First-principles data

With r2SCAN + spin-orbit coupling, we obtain for triclinic C12H11NO3S2 (P-1, #2) a hole-band spin splitting of 0.00 meV, a spin-splitting coefficient αVB of 0.00 eV Å, an energy separation of the spin-split conduction bands of 0.00 meV and a linear spin-splitting coefficient of the conduction band of 0.00 eV Å.

With r²SCAN, we obtain for rhombohedral Na2ErPuO6 (R-3, #148) a size of the spin moment μS per plutonium atom with spin-orbit interaction, neglecting 4f moments of 1.09 Bohr magnetons and a total ms (with SOC, excl. 4f) of 0.06 μB per formula unit.

Calculations on Rb2AgInCl6 double perovskite with r2SCAN+rVV10 yield a Bader partial charge averaged over Rb sites of 0.89 e, a Bader partial charge averaged over Ag sites of 0.67 e, a Bader partial charge averaged over In sites of 1.72 e and a Bader partial charge averaged over Cl sites of -0.70 e.

With HSE06, we obtain for trigonal Rb3Ca2CdF9 (P-3m1, #164) a calculated band-gap energy of 7.51 eV.

With r²SCAN, we obtain for tetragonal Sc2Pt2Bi (P4/mbm, #127) an enthalpy of formation of -1.07 eV per atom.

Calculations on monoclinic ThWO4(TeO3) (P2_1/c, #14) with r2SCAN + spin-orbit coupling yield a r2SCAN-calculated gap including spin-orbit effects of 3.68 eV.

Calculations on Ba2YPdO6 (Fm-3m) with r²SCAN yield a d ln M/d ln V of 0.14 and a bulk modulus of 140 GPa.

Calculations on trigonal Ti3CNS (P-3m1, #164) with r²SCAN yield an imaginary dielectric function ε2 (interband only) at 3 eV of 7.4 and an imaginary dielectric function ε2 (interband only) at 5 eV of 8.5.

With r²SCAN, we obtain for tetragonal Ta5VPt2 (P-4m2, #115) (remark: metallic, and in good metals electrons carry most of the heat) a B/G of 2.04, a longitudinal sound velocity of 4.81 km s⁻¹, a vt of 2.62 km s⁻¹, a Debye velocity of 2.92 km s⁻¹, a θ_Debye of 340 K and a κL,min of 0.86 W/m-K.

Calculations on monoclinic C16H6O8Pb2 (C2/m, #12) with r2SCAN+rVV10 yield an enthalpy of formation of -0.53 eV per atom.

With r²SCAN, we obtain for YNiPt (Imma) a hyperbolic window width of 0.00 eV and an average imaginary part of the interband relative permittivity (800–2500 nm) of 47.

Calculations on tetragonal ordered Zr0.5Ti0.5PdCuIn (P-4m2, #115) with r²SCAN yield an intensity reflection coefficient at 450 nm of 39 %, an intensity reflection coefficient at 550 nm of 42 %, an intensity reflection coefficient at 633 nm of 44 % and an intensity reflection coefficient at 650 nm of 46 %.